TaWSe3Te (#156)
functional: rVV10
formation energy: -0.43 eV per atom

Sn3Si2Ge4C3 (#8)
functional: HSE
formation energy: 0.43 eV per atom

TlAuI2 (C2/m)
functional: r²SCAN
remark: without LO-TO splitting
highest zone-center phonon: 197 cm⁻¹

ordered Al0.25In0.25Ga0.5Sb0.75As0.25 (#8)
functional: mBJ
hole mass (harmonic mean over directions): 0.140 m_e